Formula & System & Theory & Remark & net Al growth per cycle at 100 °C [atoms/nm²] & net Cu growth per cycle at 100 °C [atoms/nm²] \\
\hline
thermal ALD of CuAl2 on Al-terminated θ-CuAl2(001) from Cu(hfac)(cod), then AlH(CH3)2 & doses: 10 Pa for 2 s then 100 Pa for 10 s, with 5 s purges, cod: 1,5-cyclooctadiene, hfac: hexafluoroacetylacetonate & a mean-field microkinetic model on rev-vdW-DF2 (worse than guessing on published processes) & this model missed its lab check; the precursor already loosens a ligand as it lands; the model has no sink for the precursor's carbon, so any that stays limits growth; some by-products' volatility is assumed; saturation is unsure, as dense layers rebuild the surface; no growth of CuAl2, with solid C favoured; that may be false, as this functional puts deposition too far uphill; the co-reactant alone keeps depositing its own metal & 0.00 & 0.00 \\